Simulation summary

* HfZrTaN3 (space group P3m1): GGA-PBE (remark: doubtful: it includes the strain energy of another functional's geometry) formation enthalpy -1.44 eV atom⁻¹
* Co2P (dicobalt phosphide) (space group Fm-3m): GGA-PBEsol formation enthalpy -0.55 eV atom⁻¹; vs measured: Co2P (Pnma): formation enthalpy -196 kJ/mol (298 K)
* In2Pd3LiMg2 (space group P-4m2): r2SCAN+rVV10 (remark: doubtful: it includes the strain energy of another functional's geometry) formation enthalpy -0.61 eV atom⁻¹
* Pd2Pt4GeSi2 (space group Immm): r²SCAN formation enthalpy -0.65 eV atom⁻¹
* Cd2AsI, sheet: GGA-PBE formation enthalpy -0.30 eV atom⁻¹
* ZnSnCs2Br6 (space group I4/m): GGA-PBE formation enthalpy -1.30 eV atom⁻¹
* NaAuTe (space group P4/nmm): r²SCAN formation enthalpy -0.50 eV atom⁻¹
* InPO4 (indium phosphate) (space group Pnma): LDA (remark: doubtful: it includes the strain energy of another functional's geometry) formation enthalpy -2.30 eV atom⁻¹
* VNbTa2O10 (space group Pm): r²SCAN (remark: doubtful: it includes the strain energy of another functional's geometry) formation enthalpy -2.89 eV atom⁻¹
* SnSi3Ge4 (space group Pmm2): GGA-PBE (remark: doubtful: it includes the strain energy of another functional's geometry) formation enthalpy 0.07 eV atom⁻¹
* Al3B3N4Sb2 (space group P3m1): PBE+D3(BJ) formation enthalpy 0.08 eV atom⁻¹
* Co6LiB4 (space group P-6m2): rSCAN (remark: doubtful: it includes the strain energy of another functional's geometry) formation enthalpy -0.09 eV atom⁻¹
* SnO2 (tin dioxide) (space group P6322): GGA-PBEsol formation enthalpy -1.29 eV atom⁻¹; vs measured: SnO2 (rutile, P42/mnm): formation enthalpy -138.8 kcal/mol
* PbSnGe2 (space group P3m1): r²SCAN (remark: doubtful: it includes the strain energy of another functional's geometry) formation enthalpy 0.16 eV atom⁻¹
* V2CdAg2O7 (space group P-421m): PBE+U formation enthalpy -1.64 eV atom⁻¹
* PdCo3 (space group Pmmm): MACE-MPA-0 (machine-learned potential) formation enthalpy 0.06 eV atom⁻¹